First-principles data

[one-shot HSE06 on r²SCAN+rVV10 orbitals and geometries] freestanding Hf0.5Zr0.5O2 membrane with (101) faces and 5 cation layers, derived from the tetragonal P42/nmc polymorph, indices based on a 3.6 × 3.6 × 5.2 Å unit cell, layered Hf/Zr ordering, 1 adsorbed NH3 per face, 45 Å² surface cell (remark: not checked against measurements; the bare film is only metastable; it may have no barrier to the lower form; only metastable): adsorption energy per NH3 relative to the bare film (negative if favorable) = -1.175 eV
[r²SCAN on r²SCAN+rVV10 geometries] vacuum-separated HfO2 (011) slab containing 8 cation planes and constructed from the non-centrosymmetric orthorhombic structure (space group Pca2_1), polar axis ∥ c, 1 O_ads (peroxide)/37 Å² on each face (remark: not checked against measurements; includes the effect of the field from its faces' net charge; the bare film is only metastable; it may have no barrier to the lower form; only metastable): adsorption energy per O atom as peroxide, relative to the bare film and O2 (negative if favorable) = 0.108 eV
[LDA on r²SCAN+rVV10 geometries] vacuum-separated ZrO2 (101) slab containing 8 cation planes and constructed from the non-centrosymmetric orthorhombic structure (space group Pca2_1), polarization along c, HF adsorbed on both sides, 3 per side per 37 Å² surface cell (remark: not checked against measurements; includes the effect of the field from its faces' net charge; the bare film is only metastable; it may have no barrier to the lower form; only metastable): adsorption energy per HF relative to the bare film (negative if favorable) = -2.194 eV